Calculated properties

[r²SCAN] GaNbO₆Sr₂(001) surface (I4/m): E_surf = 1.28 J m-2
[HSE] AgIn5Te8 (P-42m): Nv*K* (electrons, HSE06) = 0.9, HSE06 electron effective mass along the lightest direction = 0.12 m_e, HSE06 electron effective mass along the heaviest direction = 0.16 m_e, HSE06 minimum direct CB1–CB2 splitting near the CBM = 0.06 eV, assured HSE06 conduction-band complexity factor = 0.9, assured conduction-band density of states effective mass at the HSE06 level = 0.12 m_e
[r²SCAN] CuPdO2 (Pmna): density = 7.25 g/cm3, ΔE vs. competing phases = -33 meV/atom, E_coh per atom = 4.13 eV/atom
[Boltzmann equation in the hybrid HSE06] LiO₆TaTe (R3): fractional contribution of the wave-like channel to κph at T = 300 K (BTE, HSE06 force constants) = 2.76 %, ratio of maximum to minimum directional lattice thermal conductivity at 300 K from the Boltzmann transport equation with HSE06 = 1.41, lowest principal lattice thermal conductivity κ_lat at T = 300 K with the HSE06 hybrid functional = 10.76 W m⁻¹ K⁻¹, mean frequency-normalised phonon linewidth at 300 K from HSE06 Boltzmann transport = 1.71 %, average lattice thermal conductivity at 300 K from the Boltzmann transport equation (HSE06) = 12.23 W m⁻¹ K⁻¹